Task: estimate the r2SCAN result for ordered Ba0.125Sr0.875Si2 (Pm, No. 6).
Answer: hole mass (harmonic mean over directions) 0.390 m_e, highest zone-centre vibration of the computed cell 509.4 cm⁻¹ and energy of mixing from BaSi2 and SrSi2 in the Pnma structure 11.38 meV/atom

Q: What does HSE06 give for InAlPSb (Pmm2)?
A: The calculated smallest direct gap is 0.875 eV.

Task: estimate the SCAN result for ScNaS2 (P-3m1, No. 164).
Answer: energy of formation -2.04 eV/atom

Task: estimate the r2SCAN result for ordered In0.5Al0.5S (C2/c, No. 15).
Answer: volume 24.8 Å³/atom

Task: estimate the r2SCAN result for Cu4Zn5 (I4/mmm, No. 139) (at 16 GPa).
Answer: change in volume -9.383 %

Task: estimate the PET-MAD-S 1.6 (machine-learned potential) result for HfAgKF6 (P312, No. 149).
Answer: elastic constant C44 13.18 GPa, Poisson's ratio (Hill average) 0.345, longitudinal speed of sound in a polycrystal 2.821 km/s, transverse speed of sound in a polycrystal 1.373 km/s and elastic Debye temperature 174.2 K

Q: What does PBEsol give for Ba2LaTaO6 (R-3) (-2% biaxial strain in the (0001) plane)?
A: The calculated smallest direct gap is 3.839 eV.

Task: estimate the PET-OMat-S (machine-learned potential) result for Ga2PtSr (R-3m, No. 166).
Answer: lowest optical phonon at the zone centre (negative if imaginary) 56.03 cm⁻¹

Q: What does r2SCAN give for ZnCdMgS3 (P6_3mc, No. 186) (remark: without LO-TO splitting)?
A: The top optical phonon is 400 cm-1.

Q: What does rVV10 give for RuHfBr6 (P-31m, No. 162)?
A: The volume is 28.7 Å³/atom.

Q: What does HSE06 give for Al2Si2S3O3 (P1, No. 1)?
A: The calculated band gap is 3.53 eV.

Task: estimate the r2SCAN result for CaHSCl (P6_3mc, No. 186) (at the lattice parameters of SrHSCl).
Answer: lowest optical phonon at the zone centre (negative if imaginary) 17.01 cm⁻¹, mean electronic relative permittivity 2.649, long-wavelength refractive index (mean over directions) 1.628 and birefringence (extraordinary less ordinary index) -0.117

Task: estimate the PBEsol result for AuPdAgZr (Pmmm, No. 47).
Answer: density of states within about 0.2 eV of the Fermi level 0.739 states/eV per atom, mean Fermi velocity 4.247 10⁵ m/s, shear modulus (Hill average) 24.20 GPa, Young's modulus (Hill average) 68.87 GPa, Poisson's ratio (Hill average) 0.423 and longitudinal speed of sound in a polycrystal 3.891 km/s

Task: estimate the HSE06 result for Li2RbAsBr6 (R-3, No. 148).
Answer: calculated smallest direct gap 4.023 eV

Q: What does r2SCAN give for GaP (P63/mmc)?
A: The calculated band gap is 0.00 eV.
Measurements on GaP (phase not stated) find a band gap of 2.24 eV (indirect, approximate).

Q: What does PBEsol give for Zn2CdMg3Se6 (P1, No. 1)?
A: The static permittivity is 8.7.